| compound | space group | case | theory | remark | result |
|---|---|---|---|---|---|
| NaInI4 | I-4 | - | PET-OMat-S+D3(BJ) (machine-learned potential) | - | heat of formation -1.0 eV/atom |
| GaB2NAs2 | P3m1, no. 156 | - | HSE06 | - | computed lowest direct band-gap energy E_dir 0.865 eV |
| Ni3Cd2Si | R-3m, no. 166 | - | rVV10+SOC | - | DOS near EF (about ±0.2 eV) 0.407 states/eV per atom |
| Al5Ge3 | P1, no. 1 | - | HISS+SOC | doubtful: it relaxed to a cell whose proportions differ from the given one's by over 8% | atomic volume 21 A^3/atom |
| CaCsAt3 | P63/mmc, no. 194 | - | r²SCAN+D3(BJ)-ATM | - | ε∞ (isotropic average) 3.660; long-wavelength index of refraction (isotropic average) 1.913; birefringence Δn (ne − no) -0.008 |
| ZnTiN2 | I-42d | - | DD-r²SCANH | - | computed lowest direct band-gap energy E_dir 3.814 eV |
| Ti3NbIn2 | P4/mmm | at 10 GPa | r2SCAN | - | a-axis length 3.243 angstrom; unit cell dimension c 9.813 angstrom; calculated density 7.500 g/cm³; avg. NN distance rNN 2.793 angstrom; average Nb-site bond length (8 nearest neighbors) 2.723 angstrom |
| In6PN4Sb | P3m1, no. 156 | - | PBEsol | - | DOS near EF (about ±0.4 eV) 0.158 states/eV per atom; G_Hill 12.21 GPa; polycrystalline Young's modulus (Hill) 34.43 GPa; elastic constant C11 120.5 GPa; elastic constant C12 61.01 GPa; elastic constant C13 28.48 GPa |